Computed values

rev-vdW-DF2//r2SCAN+rVV10 gives the etch reaction LaF3(s) + 2 HI(g) → LaFI2(g) + 2 HF(g) of bulk LaF3 [P-3c1] (remark: only r2SCAN+rVV10 has a lab check's verdict) an overall reaction energy per removed atom of 4.21 eV.
ωB97M-V//r2SCAN+rVV10 predicts that the reaction Zn* + 2 F* + 2 HCl(g) → ZnCl2(g) + 2 HF(g) at the added Zn atom (originally bonded to 5 F) on ZnF₂(110) with an extra ZnF₂ formula unit (simulation cell with a 1.65 nm² cross-section parallel to the surface) (remark: r2SCAN+rVV10 missed its lab check on which materials etch) has an overall reaction energy per removed atom of 1.05 eV.
r2SCAN+rVV10 predicts that the etch reaction YF3(s) + Hhfac(g) → YF2(hfac)(g) + HF(g) of bulk YF₃ crystal [Pnma] has an overall reaction energy per removed atom of 4.01 eV.
RPBE//r2SCAN+rVV10 gives the reaction Ru* + 2 HCl(g) + PMe3(g) → RuCl2(PMe3)(g) + H2(g) at the added Ru atom (originally bonded to 3 Ru) on Ru(0001) surface with an adatom (simulation cell with a 1.57 nm² cross-section parallel to the surface) (remark: not checked against measurements; another spin state is close in energy; its electronic state is in doubt) an overall reaction energy per removed atom of -0.67 eV.